[HSE06] Ca₂PbO₄ (space group Pbam, orthorhombic): formation energy = -2.1 eV per atom
[r²SCAN] Y₃S₄ (space group I4/mmm, tetragonal): atomic volume = 24 Å³/atom
[r²SCAN+rVV10] KZnAs (space group P4/nmm, tetragonal), elements: metals: lowest E_f (antisite pair) = 3.41 eV
[r²SCAN] Hf₅Sb₃ (space group I4/mcm, tetragonal): atomic volume = 22 Å³/atom
[r²SCAN] Ca₃MgO₄ (space group I-43m, cubic): atomic volume = 13 Å³/atom
[r²SCAN] Ni₂Pt₂As₅ (space group P-6m2, hexagonal), (0001) surface plane: r2SCAN molecular adsorption energy of H₂S = -0.16 eV
[r²SCAN, against HSE06's band edges] Al₄Si₃O₁₂ (space group I-42d, tetragonal), point defect Cuᵢ: defect donor level below the conduction band edge = 1.09 eV, ionization energy of the deepest defect level, measured from the nearer band edge = 2.24 eV
[r²SCAN] WNi₉Pt₂ (space group C2/m, monoclinic): formation energy = -0.1 eV per atom